Computed values

mBEEF run on Sc5CCl8 (C2/m), S_Cl center (site 2 of 4), site fraction 1/16 finished: electronic DOS in a window of about ±0.4 eV centered on the Fermi energy = 0.337 states/eV per atom
r2SCAN+SOC run on BaIr (P63/mmc), (11-20) surface, 5.3 Å film (remark: doubtful: it includes the strain energy of another functional's geometry) finished: surface energy γ = 0.6 J/m2
LDA run on SrPtGa6 (P4/mmm), Pt_Ga× center (5-fold site), 32-atom host supercell, chemical potentials taken from the elemental phases (remark: doubtful: it includes the strain energy of another functional's geometry) finished: formation energy = -1.0 eV
r²SCAN run on NaScPb2O6 (R3), neutral Pb vacancy (site 1 of 2), 30-atom cell finished: average outward displacement of the defect's nearest neighbors = 0.239 Å, largest atomic shift in the host crystal = 0.314 Å
r²SCAN run on BaNi2Cu3 (Cmcm), V_Ba× center, 24 atoms per supercell (remark: doubtful: the average over energy may be far from the value at the Fermi level itself, and can even change the other way) finished: electronic DOS in a window of about ±0.4 eV centered on the Fermi energy = 0.774 states/eV per atom
WC run on strontium selenite (Pnma), Fe_Se center, site fraction 1/8 finished: net μ_spin per cell = 4 μ_B, largest local spin magnetic moment μ_spin = 3.002 μ_B
HSE06 run on Cu2Al, (001) surface slab, thickness ≈ 8 Å, indexed as {0001} in the underlying hexagonal cell, Sn substituted for the outermost Al finished: calculated bandgap energy = 0.0 eV
LDA run on Cu2Al3 (P-3m1) finished: electronic DOS in a window of about ±0.4 eV centered on the Fermi energy = 0.273 states/eV per atom
r²SCAN run on LaAu2GaSi (P4/nmm) finished: formation energy per atom = -0.8 eV/atom
AM05 run on BaSrMgPd (R3m) finished: formation energy per atom = -0.3 eV/atom
optPBE-vdW run on InAl3P3Sb (R3m), Si_Al center (next to 4 P), site fraction 1/12 finished: substitution energy = 2.1 eV
r2SCANh run on Sn5Ge3Si6 (P1) finished: calculated largest spacing between adjacent energy levels near the Fermi level = 0.658 eV, calculated highest occupied to lowest unoccupied eigenvalue gap = 0.658 eV
HSE12 run on TiCoAl (Cmcm), (001)-oriented surface, 10.0 Å thick finished: calculated bandgap energy = 0.0 eV
LDA run on Y5HfP6 (C2/m), (010)-oriented surface, 17.6 Å thick (remark: doubtful: it includes the strain energy of another functional's geometry) finished: surface energy γ = 1.7 J/m2
r²SCAN run on NdNi2P2 (I4/mmm), Ca_Nd center, site fraction 1/5 finished: electronic DOS in a window of about ±0.4 eV centered on the Fermi energy = 0.491 states/eV per atom, spin polarisation in the vicinity of the Fermi level = 16.71 %, net μ_spin per cell = 12.25 μ_B, largest local spin magnetic moment μ_spin = 3.097 μ_B
MS0 run on InAl2As3 (Pmn2_1), (100)-oriented surface, 8.2 Å thick finished: VBM depth below vacuum = 5.5 eV